[transition-state theory on optB88-vdW//r2SCAN+rVV10] amorphous SiO2 with 4.1 OH per nm², tricarbonyl(trimethylenemethane)ruthenium adsorbed on a full inhibitor layer of (3-aminopropyl)triethoxysilane (bound by APTES + H* → SiC7H18NO2* + C2H6O; 1.4 per nm²), less one molecule per cell,, 1.45 nm² cell, gas at 10 Pa (remark: not checked against measurements; one patch of a glass that a learned potential made; the slab has a lower form; with estimated vibrations): log₁₀ of the equilibrium fractional surface coverage of the undissociated molecule at 250 °C, reactions excluded = -5.0
[transition-state theory on HSE06-D3(BJ)//r2SCAN+rVV10] a-Si3N4 with 4.3 NH2/nm² and 4.3 NH/nm², HfCl4 adsorbed on a full inhibitor layer of acetylacetone (enol) (bound by Hacac + NH2* → C5H7O2* + NH3; 3.4 per nm²), less one molecule per cell,, 10 Pa gas pressure, 1.16 nm² cell (remark: not checked against measurements; one patch of a glass that a learned potential made; the slab has a lower form; with estimated vibrations): log₁₀ of the equilibrium fractional surface coverage of the undissociated molecule at 250 °C, reactions excluded = -0.3
[transition-state theory on optB88-vdW//r2SCAN+rVV10] bare W(110), TaCl5 adsorbed on a full inhibitor layer of butanethiol (bound by BuSH → C4H9* + S* + ½ H2; 2.7 per nm²), 1.48 nm² cell, gas at 10 Pa (remark: not checked against measurements; it binds more strongly between the inhibitors; rates may be too high at low temperature; with estimated vibrations): log₁₀ of the equilibrium fractional surface coverage of the undissociated molecule at 400 °C, reactions excluded = -6.4
[transition-state theory on r2SCAN+rVV10] clean Cu(111), tricarbonyl(1,3-cyclohexadiene)ruthenium adsorbed, 10 Pa gas pressure, 0.88 nm² cell (remark: a lower, reacted state exists): log₁₀ of the equilibrium fractional surface coverage of the undissociated molecule at 250 °C, reactions excluded = -3.6